Calculated properties

La3AsSe6 (Cmc21)
functional: hybrid DFT (HSE06)
theoretical min. direct gap: 2.27 eV
theoretical energy gap including spin-orbit interaction: 2.01 eV

Cs5Tl9 (#189)
functional: DFT (r2SCAN)
5p orbital population per Cs atom (occupied states): 5.9
Cs 5p-band center vs. EF (occupied states): -10.69 eV
6s orbital population per Tl atom (occupied states): 1.5
Tl 6s-band center vs. EF (occupied states): -5.95 eV
6p orbital population per Tl atom (occupied states): 1.9
Tl 6p-band center vs. EF (occupied states): -2.31 eV

MoPd4Cu (#47)
functional: DFT (r2SCAN)
interband contribution to ε2 at 0.5 eV: 58
interband contribution to ε2 at 0.75 eV: 52
interband contribution to ε2 at 1 eV: 66
interband contribution to ε2 at 1.25 eV: 51
interband contribution to ε2 at 1.5 eV: 43
interband contribution to ε2 at 2 eV: 37

Sr3P2O2S6 (#164)
functional: r2SCAN shifted to the HSE06 gap
long-wavelength refractive index: 2.04
high-frequency dielectric constant: 4.18
refractive index at a wavelength of 589 nm: 2.11
Δn (long-wavelength limit): 0.117
refractive-index anisotropy at 589 nm: 0.143
Abbe number (νd): 24

SrOsF6 (#2)
functional: DFT (r2SCAN)
largest spin magnetic moment in an atom-centered sphere: 0.99 Bohr magnetons

NaV(NH3)O3 (#173)
functional: hybrid DFT (HSE06)
theoretical min. direct gap: 5.52 eV
theoretical energy gap including spin-orbit interaction: 5.40 eV

Na10SrSn12 (I-43m)
functional: DFT (r2SCAN)
pressure coefficient of the band gap dE_g/dP: 22.4 meV/GPa
theoretical volume deformation potential of the band gap aV: -0.52 eV
theoretical hydrostatic deformation potential of the lowest direct gap (dE/d ln V): -0.55 eV
K: 23.2 GPa

Cs3Sr(AsO4)2 (#12)
functional: DFT (r2SCAN)
effective mass of electrons: 5.10 m₀